DFT-r2SCAN predicts that PdPt2NiSi4 (Pm) has a minimum first-shell coordination distance d_min of Pd of 2.345 Å and a maximum first-shell bond length around palladium of 2.858 Å.